DFT results

Formula & Symmetry & System & Method & Result \\
\hline
ordered ZrTe$_{0.5}$Se$_{1.5}$ & - & two-dimensional (2D) nanosheet & GGA-PBEsol & WF 5.05 eV \\
ordered Sn$_{0.5}$Ge$_{0.5}$S & Pmc2$_1$, #26 & two-dimensional (2D) nanosheet, 1 layer & LDA & E$_{form}$ -0.37 eV/atom \\
TiS$_2$ & P-3m1, #164 & two-dimensional (2D) nanosheet, 3 layers & PBE+D3(BJ) & cleaving energy 0.57 J m-2 \\
ordered BeCd$_{0.5}$Zn$_{0.5}$TeSe & Cm, #8 & - & PBE+D3(BJ) & V/N 23.4 Å3/atom \\